Calculated properties

r²SCAN predicts that Hf2TaVS4Se4 [No. 12] (remark: doubtful: it includes the strain energy of another functional's geometry) has a ΔH_mix relative to HfTaS2Se2 (P2/m) and HfVS2Se2 (P2/m) of -40.77 meV/atom.